LAK on r2SCAN geometries predicts that an O atom (bonded to 1 In and 3 Zn at 1.94 to 2.13 Å) in amorphous InGaZnO₄ (undefected host, quenched structure no. 7) (remark: such values missed their lab check; a learned potential made the glass; the sign means little, as η is near 1) has a quadrupole coupling C_Q of ¹⁷O of 1.17 MHz.